Computed values

We ran r2SCAN on Cr1 O8 Pa2 Zn1 (#12) and found that its quadrupole coupling size (Cr) is 34.0 MHz and its highest NQR line (Cr) is 17.8 MHz.